Computed values

Compound & System & Method & Remark & Share of sites whose stable charge is +2 [%] \\
\hline
O vacancy in amorphous In–Sb–O with a cation ratio In:Sb of 5:1 & 10 sampled sites that can trap electrons, Fermi level at the conduction band minimum & r²SCAN & a learned potential made the glass; not checked against measurements & 100 \\